{"formula": "Ir(CH3C(O)CHC(CH2)O)(acac)2 adsorbed on Al/Ir-terminated IrAl(110)", "case": "acac: acetylacetonate", "xc": "rev-vdW-DF2", "Bader charge on the adsorbate (net) [e]": -2.80, "work function change upon adsorption at one adsorbate per 1.79 nm² [eV]": -1.00, "highest harmonic wavenumber of the adsorbate [1/cm]": 3096}
{"formula": "amorphous Si₃N₄, surface groups: 4.3 NH₂/nm² + 4.3 NH/nm²", "case": "reaction Ru(chd)(CO)3 → Ru(chd)(CO)2* + CO (Ru(chd)(CO)3 = tricarbonyl(1,3-cyclohexadiene)ruthenium) at a full inhibitor layer of acetic acid (bound by AcOH + NH2* → C2H3O2* + NH3; 4.3 per nm²), less one molecule per cell,, A = 1.16 nm² per cell", "xc": "r2SCAN+rVV10", "remark": "not checked against measurements; its edge-sharing tetrahedra may be unusually reactive; one patch of a glass that a learned potential made; the slab has a lower form", "energy of the adsorbed products relative to the separated reactants [eV]": 0.42, "reaction energy from the separated reactants to the separated products [eV]": 0.74}
{"formula": "(2×2)-O_fcc/Ir(111) at θ_O = 0.25", "case": "Ti atom (bonded to 4 Cl, and to O of the surface) of intact adsorbed TiCl4, surface coverage 0.98 nm⁻²", "xc": "RPBE ΔSCF on r2SCAN+rVV10 geometries", "remark": "its lab check passed, but had no case like this; its calibration, in a metal, may not carry over; less sure for a transition metal in a compound", "Ti 2p3/2 XPS peak position on a Fermi-referenced binding-energy scale calibrated with one measured line [eV]": 455.63}
{"formula": "hydroxylated monoclinic HfO₂(001), with 7.6 bridging OH per nm²", "case": "etch step *Hf + *OH + HF(g) → *Hf-F + H2O(g) (HF turning OH into H2O), surface area of 1.06 nm² per cell", "xc": "HSE06-D3(BJ)//r2SCAN+rVV10", "remark": "not checked against measurements; the barrier may be largely the molecule's release from another site", "activation barrier relative to the adsorbed state [eV]": 0.28, "TS energy relative to separated reactants [eV]": -0.35, "ETS − E_products(ads) [eV]": 0.43}